Crystal, System, Method, Remark, QTAIM charge of the attacked Ta center [e], Bader charge on the leaving O atom [e], Bader charge on the O atom of the molecule [e], AIM charge on the hydrogen atom being transferred [e]
Ta2O5 glass, "reaction Ta-O + CH3OH → Ta-OCH3 + H-O of one molecule with one Ta-O bond, at one 1.84 Å bond picked as typical, with the attacked Ta bonded to 6 O, and the leaving O to 2 Ta at an angle of 145° to the bond, at the transition state", r²SCAN+rVV10, a learned potential made the glass; other bonds change too; the attacked bond doesn't fully break; a higher saddle may lie on the way; the search may have missed a lower form, 2.95, -1.27, -1.18, 0.63